Formula, Symmetry, System, Method, Energy relative to the unstrained cell [meV/atom], "Mean in-plane stress, positive in tension [GPa]"
tetragonal CsPbBr2Cl, P4/mmm, (110) plane strained biaxially by -2%, PET-MAD-S 1.6 (machine-learned potential), 3.640, -0.754